Computed values

RPBE + Boltzmann transport with electron-phonon scattering gives L21 GaNi₂Sc (remark: the same calculation in r2SCAN missed its lab check on Hall coefficients for a constant mean free path) a low-field Hall coefficient R0 at T = 295 K of 0.996 ×10⁻¹⁰ m³/C and a phonon-limited μH(295 K) of 4.7 cm² V⁻¹ s⁻¹.
RPBE + Boltzmann transport with electron-phonon scattering predicts that CoYC₂ (Amm2, no. 38) (lattice parameters a < b < c) (remark: the same calculation in r2SCAN missed its lab check on Hall coefficients for a constant mean free path; the functionals disagree on the Hall coefficient's sign) has an ordinary low-field Hall coefficient RH for B ∥ a at 295 K (negative for electrons) of 5.67 ×10⁻¹⁰ m³/C, a weak-field ordinary Hall coefficient at 295 K with the magnetic field along the b axis of 2.05 ×10⁻¹⁰ m³/C, an ordinary Hall coefficient R0 in the low-field limit (T = 295 K, H ∥ c, negative for electrons) of -7.54 ×10⁻¹⁰ m³/C and an ordinary Hall coefficient R0 in the weak-field limit at 295 K, averaged over directions (negative for electron-like carriers) of 0.058 ×10⁻¹⁰ m³/C.
HSE06 + Boltzmann transport with a constant mean free path predicts that SnPdY (Pnma, no. 62) (DFT-r2SCAN optimised structure, b0 < a0 < c0) (remark: the same calculation in r2SCAN missed its lab check; a component's sign depends on the scattering that is assumed) has an ordinary low-field Hall coefficient RH for B ∥ a at 295 K (negative for electrons) of 6.16 ×10⁻¹⁰ m³/C, a weak-field ordinary Hall coefficient at 295 K with the magnetic field along the b axis of -0.529 ×10⁻¹⁰ m³/C, an ordinary Hall coefficient R0 in the low-field limit (T = 295 K, H ∥ c, negative for electrons) of 3.17 ×10⁻¹⁰ m³/C and an ordinary Hall coefficient R0 in the weak-field limit at 295 K, averaged over directions (negative for electron-like carriers) of 2.93 ×10⁻¹⁰ m³/C.
PBEsol + Boltzmann transport with a constant mean free path predicts that L12 SnPt₃ (Pm3̄m, no. 221) (r2SCAN lattice parameters and atomic positions) (remark: the same calculation in r2SCAN missed its lab check; the lattice has imaginary phonons at 295 K in one or more functionals; the mean Hall coefficient's sign depends on the scattering that is assumed) has a low-field Hall coefficient R0 at T = 295 K of 2.78 ×10⁻¹⁰ m³/C.